First-principles data

wurtzite ZnO (P63mc), Cr on Zn's site, charge +1, spin 3/2, about Cs symmetry, nucleus: Zn with 4 O at 1.95 to 2.05 Å, 3.21 Å from the atom with the most spin
functional: DD-PBE0 on HSE06 geometries
C_Q(⁶⁷Zn): 15.8 MHz
local spin population from Voronoi analysis: 0.002 electrons